Computed values

| crystal | space group | system | theory | remark | result |
|---|---|---|---|---|---|
| orthorhombic titanium disilicide | No. 63 | Si vacancy (V_Si) | RPBE + transition-state theory with r2SCAN vibrations | the same calculation in r2SCAN missed its lab check on diffusion in compounds | log₁₀ of the defect's own diffusivity parallel to a (cm²/s, not multiplied by defect concentration) at 300 °C -8.7 |
| amorphous indium zinc oxide with an atomic In:Zn ratio of 1:3 | - | In atom (neighbours O at 2.14, 2.18, 2.19, 2.21, 2.24 and 2.62 Å; nearest metal Zn at 3.14 Å), quenched, defect-free, sample ID 2 | r2SCAN meta-GGA | not checked against measurements; a learned potential made the glass | ΔEB(In 1s, initial state) with respect to the pristine-film In average 0.17 eV |
| a-Al2O3 (7.2 OH/nm²) | - | HfCl4 adsorbed on a full inhibitor layer of aniline (bound by aniline + OH* → C6H6N* + H2O; 4.5 per nm²), in-plane cell area 1.11 nm² | optB88-vdW//r2SCAN+rVV10 | not checked against measurements; one patch of a glass that a learned potential made; the slab has a lower form | adsorption energy for molecular (undissociated) adsorption, negative if favourable -0.46 eV |
| bare (010) surface of NiSi (space group Pnma, b < a and b < c) | - | Cl atom (bonded to Si of the surface) of reacted SiMe2Cl2 (split into C2H6ClSi (on Ni and Si) and Cl (on Si)), coverage 0.89 × 10¹⁴ cm⁻² | r2SCAN ΔSCF on r2SCAN+rVV10 geometries | not checked against measurements; the thin slab distorts; the surface is metastable, as it has a lower form; other products may be lower | core-level Cl 2p3/2 binding-energy shift (relative to Cl bonded to Si in gaseous SiMe2Cl2, after adding the adsorbate-free surface's work function) -2.31 eV; initial-state part of the Cl 2p3/2 shift (relative to Cl bonded to Si in gaseous SiMe2Cl2, after adding the adsorbate-free surface's work function) 0.36 eV; final-state (screening) part of the Cl 2p3/2 shift (relative to Cl bonded to Si in gaseous SiMe2Cl2, after adding the adsorbate-free surface's work function) -2.67 eV |
| tetragonal (P42/nmc) HfO2 with Sr on 3.12% of the cation sites and compensating vacancies on 1.56% of the O sites | - | clamped to the polar phase's (001) plane at -3% biaxial strain, in its own lowest orientation, one quasi-random Hf31SrO63 cell | r2SCAN+rVV10 | the tetragonal cell is distorted, and is tetragonal only on average | mean Born effective charge on Sr atoms 2.62 e; mean Born effective charge on Hf atoms 5.20 e; mean Born effective charge on O atoms -2.60 e |
| HfCl4 adsorbed on Hf/N-terminated HfN(100) | - | - | optB88-vdW//rev-vdW-DF2 | the same calculation in rev-vdW-DF2 missed its lab check on binding energies; the program warned about an electronic state | ΔG of adsorption at 200 °C and a pressure of 10 Pa, harmonic adsorbate model -3.09 eV; ΔG of adsorption at 300 °C and a pressure of 10 Pa, harmonic adsorbate model -2.80 eV; ΔG of adsorption at 400 °C and a pressure of 10 Pa, harmonic adsorbate model -2.52 eV |
| Al/Ta co-doped tetragonal ZrO2 (P42/nmc) with 6.25% Al and 6.25% Ta on the cation sites | - | in-plane lattice fixed to the polar phase's (001) plane at +2% biaxial strain, most stable orientation of this phase, one Zr28Al2Ta2O64 special quasirandom structure | r2SCAN+rVV10 | the tetragonal cell is distorted, and is tetragonal only on average | effective coordination number (ECN) of O 2.9; mean bond length around O 2.092 Å |
| aqueous [Co(C2H8N2)(H2O)4]³⁺ ion | - | octahedral, singlet, ligand bound by 2 amine N; ligand, in any protonation state: ethylenediamine | ωB97M-V/SMD//B3LYP-D4 with no outer waters | - | E_HOMO -12.278 eV; LUMO eigenvalue (state may have diffuse character) -0.971 eV; implicit-solvent free energy of solvation -1903.2 kJ mol⁻¹; electric dipole moment μ (centre-of-mass origin) 2.85 D |
| a free-standing (100) film of 6 cation layers cut from rutile (P42/mnm) TiO2 | - | 2×2 cell, with 3 HF taken up on each face per 54 Å² cell | one-shot HSE06 on r2SCAN+rVV10 orbitals and geometries | not checked against measurements; sensitive to the arrangement of H; one-shot gaps come out too wide in this compound; the k-mesh can miss a band edge | E_vac − E_CBM(bulk) averaged over both faces 4.50 eV |
| an isolated pair of neutral Li and Co atoms | - | lowest electronic state found, positive if the Co end is positive | scalar-relativistic r2SCAN | - | dipole moment at R = 0.7 Å 2.26 D; dipole moment at R = 0.8 Å 1.92 D; dipole moment at R = 0.9 Å 1.56 D; dipole moment at R = 1 Å -2.36 D; dipole moment at R = 1.1 Å -2.19 D; dipole moment at R = 1.2 Å -2.14 D |
| diamond cubic Si | Fd-3m | Al on Si's site next to Au on Si's site, charge +1, spin 1/2, about Cs symmetry, nucleus: Au with 3 Si at 2.42 to 2.45 Å and 1 Al at 2.56 Å, part of the defect, 2.42 Å from the atom with the most spin | HSE06 hybrid DFT | transition-metal guests' couplings missed their lab check | isotropic HFCC of gold-197 -43.0 MHz; ¹⁹⁷Au anisotropic hyperfine coupling b (A∥ = a + 2b) 16.3 MHz |
| pristine CoSi2(111) terminated by a complete Si–Co–Si triple layer | - | F atom (in F4Mo; bonded to Mo, and to Si of the surface) of reacted MoF6 (split into F4Mo (on Co and Si) and 2 × F (on Si)), coverage 0.91 × 10¹⁴ cm⁻² | RPBE ΔSCF on r2SCAN+rVV10 geometries | its lab check passed, but had no case like this; other products may be lower | EB(F 1s) (EF = 0, calibrated to one experimental line) 685.51 eV |
| SnO2 (P42/mnm) at a substitutional Nb doping level of 8.6×10²⁰/cm³ (3.12% of Sn positions) | - | periodic dopants in the neutral charge state, lattice vectors of the r2SCAN-relaxed undoped host, spin-orbit effects omitted | r2SCAN meta-GGA | not checked against measurements | calculated undoped host band gap 1.787 eV |
| N2* ⟶ 2 N* on RuAl(100) with Al termination | - | - | RPBE//rev-vdW-DF2 | - | transition-state energy relative to the gas-phase reactant 1.20 eV |
| monoclinic zirconium dioxide | - | C interstitial (C_i), charge +2, C1 symmetry, atom: the defect's C, with 2 O and 2 Zr as neighbours | r2SCAN meta-GGA | - | Einstein frequency along the stiffest axis (all other atoms fixed) 1072 1/cm; middle principal Einstein frequency of the atom with the rest of the lattice held fixed 983 1/cm; lowest vibrational wavenumber from the single-atom partial Hessian (all other atoms frozen) 553 1/cm |
| aniline adsorbed on bare monoclinic WO3(001) | - | undissociated, 0.92 molecules/nm² | r2SCAN+rVV10 | - | surface deformation energy 0.28 eV; distortion energy of the adsorbate, E_dist,ads 0.08 eV; adsorbate-surface interaction energy E_int at the adsorbed geometry -1.93 eV; nonlocal dispersion component of E_ads -0.46 eV |
| interstitial H in amorphous Ga-Zn-O with an Ga/Zn atomic ratio of 1/1 | - | - | r2SCAN meta-GGA | a learned potential made the glass; the activation energy is too high, to judge by measurements | standard deviation among samples of the long-range migration barrier measured from the deepest site, charge +1 0.06 eV |
| C at the Σ17 [001] (530) STGB in Mo (bcc) | - | GB solute coverage = 1.15 atoms nm⁻² | DFT (PBEsol) | the same calculation in r2SCAN missed its lab check | E_seg at the most stable site (reference: most stable site in bulk Mo, negative = bound) -2.22 eV |
| lanthanum-doped HfO2 in the polar Pca2_1 phase, La on 18.8% of cation sites with compensating V_O on 4.69% of O sites | - | unstressed, one Hf26La6O61 special quasi-random structure, single-domain, long axis labelled 1, positive 3 along the polarization relative to the fluorite parent phase | r2SCAN+rVV10 | not checked against measurements; the polar phase is strongly distorted | d33 -1.6 pm/V; d31 -2.3 pm/V; d32 -0.6 pm/V; d15 1.7 pm/V; d24 4.9 pm/V; d33,f of a substrate-clamped film along the c axis -2.57 pm/V |
| non-crystalline In–Ga–Zn oxide with [In]:[Ga]:[Zn] = 2:3:1 | - | O atom (bonded to 1 In, 2 Ga and 1 Zn at 1.85 to 2.15 Å), quenched, defect-free, sample ID 1 | LAK on r2SCAN geometries | such values missed their lab check; a learned potential made the glass | C_Q(¹⁷O) 2.63 MHz |
| gaseous Ru(acac)3⁺ | - | cation of: tris(acetylacetonato)ruthenium | ωB97M-V//ωB97X-D3(BJ) | - | ground-state spin multiplicity (2S + 1) 3 |
| triclinic Ti5O9 | No. 2 | - | RPBE//rev-vdW-DF2 | not checked against measurements; its phonons are doubtful; open d shells are described poorly without a U | Gf at 200 °C vs. solid Ti and O2 gas at 1 bar (harmonic) -2.496 eV/atom; Gf at 300 °C vs. solid Ti and O2 gas at 1 bar (harmonic) -2.437 eV/atom; Gf at 400 °C vs. solid Ti and O2 gas at 1 bar (harmonic) -2.378 eV/atom |
| CH3C(CH2)N* + O* -> CH3C(CH)N* + OH* on W (110) | - | - | harmonic transition-state theory on optB88-vdW//rev-vdW-DF2 | the same calculation in rev-vdW-DF2 missed its lab check on barriers | log10 of the site-normalized forward rate constant in s⁻¹ at unit coverages, 200 °C 0.3; log10 of the site-normalized forward rate constant in s⁻¹ at unit coverages, 300 °C 2.5; log10 of the site-normalized forward rate constant in s⁻¹ at unit coverages, 400 °C 4.1; log10 of the reverse rate constant in s⁻¹ at 300 °C, per site at unit coverages 8.7 |
| non-crystalline In–Ga–Zn oxide with [In]:[Ga]:[Zn] = 4:1:1 | - | O atom (bonded to 3 In and 1 Zn; 3.15 Å from the defect) at an O vacancy (charge +2; the missing O was bonded to 4 In; nearest metals In at 2.3 Å, In at 2.3 Å, In at 2.5 Å, In at 2.6 Å and Ga at 3.7 Å) | HSE06 on r2SCAN geometries | such values missed their lab check; a learned potential made the glass | C_Q(¹⁷O) 2.86 MHz |